HSE06 gives MnBaF6 (space group R-3, No. 148) a calculated energy band gap of 5.5 eV.
r2SCAN predicts that RhCu2Se4 (space group P2/m, No. 10) has a shear modulus G of 26.1 GPa, an E of 70.4 GPa, a Poisson ratio of 0.35, a theoretical density of 6.77 g cm⁻³, a bulk modulus (K) of 66.9 GPa and a universal anisotropy factor A_U of 2.8.
r2SCAN gives RuMn3Ti4 (space group Pmmm, No. 47) an interband ε_2 averaged over 800–2500 nm of 39.
r2SCAN+rVV10 predicts that Pd5CuTe8 (space group F-43m, No. 216) has a free-carrier plasma energy without interband screening of 3.25 eV, a lowest-energy plasmon of 16.80 eV, a −ε′/ε″ (633 nm) of 0.18, a solar absorptivity of the opaque material of 38 %, a visible transmittance T_vis at a film thickness of 10 nm of 24 % and an interband ε_2 averaged over 800–2500 nm of 40.
r2SCAN+rVV10 gives Tl3RbI4 (space group Cmmm, No. 65) a ΔE_hull of 21 meV atom⁻¹, a cohesive energy of 2.66 eV per atom, a theoretical density of 5.74 g cm⁻³ and a DFT+SOC formation energy of -0.882 eV per atom.
r2SCAN gives FeRh4Ir (space group Pmmm) a Drude plasma frequency of 4.88 eV, an rms electron group velocity at E_F of 3.09 ×10⁵ m/s, a product of resistivity and mean free path of 7.32 ×10⁻¹⁶ Ω m², a lowest Drude plasma frequency of 3.54 eV, a maximum plasma energy ħω_p of 6.43 eV and a figure of merit ρλ along the optimal transport axis of 4.62 ×10⁻¹⁶ Ω m².
r2SCAN+rVV10 gives NpPb2Rb3Se6 (space group C2/m, No. 12) an enthalpy of formation of -1.2 eV per atom.
r2SCAN predicts that PdMg2H4 (space group C2/c, No. 15) has a cell volume per atom of 11 Å^3/atom.
r2SCAN predicts that Rh4TiHfMg2 (space group P4/mmm, No. 123) has a density of states at the Fermi level of 0.18 per eV per atom.
r2SCAN+rVV10 predicts that BiLaSb (space group Cmcm, No. 63) has a DOS(E_F) (with SOC) of 0.43 per eV per atom.
r2SCAN predicts that Y6C2OS3 (space group C2/m, No. 12) has a lightness (L*) of 55, a color coordinate a* of -7, a color parameter b* of -3 and a C* value in CIELAB color space of 8.
r2SCAN gives In3Ba4Ge (space group Pmm2, No. 25) (remark: metallic, and in good metals electrons carry most of the heat) a B/G ratio of 1.76, a speed of longitudinal sound waves of 2.97 km s⁻¹, a sound velocity v_T (shear mode) of 1.69 km s⁻¹, an average speed of sound of 1.88 km s⁻¹, a characteristic Debye temperature Θ of 164 K and a κ_L,min of 0.30 W/(m·K).
r2SCAN gives Ni4HfSc2Si4 (space group Immm, No. 71) an interband ε_2 averaged over 800–2500 nm of 27.
r2SCAN+rVV10 gives Sr4As2O (space group I4/mmm, No. 139) an average QTAIM charge of Sr of 1.42 e, an average QTAIM charge of As of -2.08 e and an average QTAIM charge of O of -1.53 e.
r2SCAN+rVV10 gives Cs2PdPt2S4 (space group Fmmm) an average QTAIM charge of Cs of 0.81 e, an average QTAIM charge of Pd of 0.29 e, an average QTAIM charge of Pt of 0.15 e and an average QTAIM charge of S of -0.55 e.
r2SCAN predicts that BiAu4Pd4 (space group I4/mmm, No. 139) has a density of states at the Fermi level of 0.34 per eV per atom.